Calculations on an O atom (bonded to 3 Ga; 3.90 Å from the defect) at interstitial H (charge -1; as H on metal; nearest metals Ga at 1.5 Å, Ga at 2.2 Å, Ga at 2.7 Å, Ga at 2.8 Å and Ga at 2.9 Å) in amorphous Ga2O3 with HSE06 on r²SCAN geometries (remark: such values missed their lab check; a learned potential made the glass; usually not the lowest form at this charge) yield an electric quadrupole coupling constant C_Q of the O-17 nucleus of 3.38 MHz.
With DD-RSH-CAM, we obtain for Pd_{Cd} in wurtzite CdSe a most positive thermodynamically stable charge state of 1 e and a lowest stable charge state of -1 e.